{"compound": "alpha-V2O5", "space_group": "Pmmn", "system": "Na substituting for V, 1 in 8", "method": "LDA", "net spin moment of the cell [μB]": 0.000, "largest spin moment on one atom [μB]": 0.000}
{"compound": "monoclinic Mn2Cl2BrI", "space_group": "#8", "system": "Br_I× center, 24-atom cell", "method": "LDA", "net spin moment of the cell [μB]": 0.000, "largest spin moment on one atom [μB]": 4.268}
{"compound": "rhombohedral CsO3Br", "space_group": "#160", "system": "S_Br center, 1 in 9", "method": "TM", "net spin moment of the cell [μB]": 1, "largest spin moment on one atom [μB]": 0.205}
{"compound": "Ga4As3Sb", "space_group": "P1", "system": "Fe substituting for Ga (site 8 of 8), 1 in 16", "method": "r2SCAN+rVV10", "remark": "doubtful: the moment doesn't fit the electron count, so bands are partly filled on this k-mesh", "net spin moment of the cell [μB]": 3.843, "largest spin moment on one atom [μB]": 3.376}